Simulation summary

SrCu2(SeO3)2Cl2 (space group P21, No. 4) was studied in r2SCAN+U, where its ΔH_f equals -1.36 eV atom⁻¹.